DFT results

1. In3CrO6 in R-3, No. 148: r²SCAN (remark: the magnetic order is undecided) largest atomic magnetic moment 2.45 μB, magnetisation μ0M 0.00 T, E(lowest non-FM order) − E(FM) -2 meV per magnetic atom
2. HfMoN2 in Pnma, No. 62: r²SCAN phonon mean-free-path at a normalised accumulated thermal conductivity of 0.5 at 300 K (Peierls–Boltzmann equation, r²SCAN) 45.8 nm, fractional four-phonon contribution to the inverse lifetime of heat-carrying phonons at 300 K from Boltzmann transport theory at the r2SCAN level 2.7 %
3. FeGa2Al6 in P-1, No. 2: r²SCAN G 38 GPa, Young's modulus (Y) 100 GPa
4. ordered Hg0.2Cd0.8Te in I-4, No. 82: r²SCAN static k value 12.7